Compound  Case  Functional  Remark  Result
O at an interstitial site in amorphous In-Ga oxide (In:Ga = 1:2 at. ratio)  site-averaged  DD-PBE0 + transition-state theory with r2SCAN prefactors  a learned potential made the glass; not checked against measurements; it may sooner change its charge at some sites; a lower hop is often missed  decimal logarithm of the per-second rate at which the extra oxide ion moves on over the lowest barrier, charge -2, at 100 °C -1.3; decimal logarithm of the per-second rate at which the extra oxide ion moves on over the lowest barrier, charge -2, at 250 °C 2.9; decimal logarithm of the per-second rate at which the extra oxide ion moves on over the lowest barrier, charge -2, at 400 °C 5.2
H at an interstitial site in amorphous In-Ti oxide (In:Ti = 5:1 at. ratio)  site-averaged  HSE06 + transition-state theory with r2SCAN prefactors  a learned potential made the glass; not checked against measurements; leaves out hops that are too fast for the theory, which lowers the mean  log10 of the proton hop rate (s⁻¹) to another O, lowest-barrier hop, charge state +1, 100 °C 3.5; log10 of the proton hop rate (s⁻¹) to another O, lowest-barrier hop, charge state +1, 250 °C 6.3; log10 of the proton hop rate (s⁻¹) to another O, lowest-barrier hop, charge state +1, 400 °C 7.9
H at an interstitial site in amorphous In-Y oxide (In:Y = 5:1 at. ratio)  site-averaged  HSE06 (relaxed in HSE06) + transition-state theory with r2SCAN prefactors  a learned potential made the glass; not checked against measurements; leaves out hops that are too fast for the theory, which lowers the mean  log10 of the proton hop rate (s⁻¹) to another O, lowest-barrier hop, charge state +1, 400 °C 8.1
Cl at an interstitial site in amorphous In-Zn oxide (In:Zn = 5:1 at. ratio)  site-averaged  HSE06 (relaxed in HSE06) + transition-state theory with r2SCAN prefactors  a learned potential made the glass; not checked against measurements; a lower hop is often missed; one hop doesn't show how mobile it is  log10 of the Cl jump frequency per second via the lowest-barrier path, q = -1, at 100 °C -4.6; log10 of the Cl jump frequency per second via the lowest-barrier path, q = -1, at 250 °C 0.4; log10 of the Cl jump frequency per second via the lowest-barrier path, q = -1, at 400 °C 3.1
interstitial H in amorphous In-Si-Zn oxide (In:Si:Zn = 3:1:2)  mean over sites  DD-PBE0 + transition-state theory with r2SCAN prefactors  a learned potential made the glass; not checked against measurements; in r2SCAN it would probably ionise first at some sites; a larger cell would probably lower r2SCAN's barrier at some sites  common logarithm of the jump frequency in s⁻¹, lowest-barrier step from H on a metal to a hydroxyl group, charge -1, 100 °C -0.2; common logarithm of the jump frequency in s⁻¹, lowest-barrier step from H on a metal to a hydroxyl group, charge -1, 250 °C 3.6; common logarithm of the jump frequency in s⁻¹, lowest-barrier step from H on a metal to a hydroxyl group, charge -1, 400 °C 5.8
one H substituting for O in amorphous In-Ga-Zn oxide (In:Ga:Zn = 4:2:3)  site-averaged  r2SCAN + transition-state theory  a learned potential made the glass; not checked against measurements; in r2SCAN it would probably ionise first at some sites  log10(k/s⁻¹) of the lowest-barrier metal-to-metal H hop at 100 °C, q = +1 -9.2; log10(k/s⁻¹) of the lowest-barrier metal-to-metal H hop at 250 °C, q = +1 -2.8; log10(k/s⁻¹) of the lowest-barrier metal-to-metal H hop at 400 °C, q = +1 0.8
oxygen vacancy in amorphous In–Ga–Zn–O (In:Ga:Zn = 2:1:1)  site-averaged  DD-PBE0 + transition-state theory with r2SCAN prefactors  a learned potential made the glass; not checked against measurements; in r2SCAN it would probably ionise first at most sites; a larger cell would probably lower r2SCAN's barrier at most sites  log10(rate/s⁻¹) at T = 100 °C, vacancy migration by the lowest-barrier single hop, charge 0 -12.3; log10(rate/s⁻¹) at T = 250 °C, vacancy migration by the lowest-barrier single hop, charge 0 -4.7; log10(rate/s⁻¹) at T = 400 °C, vacancy migration by the lowest-barrier single hop, charge 0 -0.5
interstitial H in amorphous In-W oxide (In:W = 5:1)  mean over sites  r2SCAN + transition-state theory  a learned potential made the glass; not checked against measurements; leaves out hops that are too fast for the theory, which lowers the mean  log10 of the proton hop rate (s⁻¹) to another O, lowest-barrier hop, charge state +1, 250 °C 5.8; log10 of the proton hop rate (s⁻¹) to another O, lowest-barrier hop, charge state +1, 400 °C 7.3